DFT results

Task: estimate the DFT (r2SCAN) result for Hf2Sb (Fmmm, orthorhombic).
Answer: density ρ 12.11 g/cm³, average nearest-neighbor distance 2.898 angstrom and average bond length from Hf to its 5 closest atoms 2.938 angstrom

Task: estimate the DFT (r2SCAN) result for In4TeS3 (Pm).
Answer: volume 27.3 Å^3/atom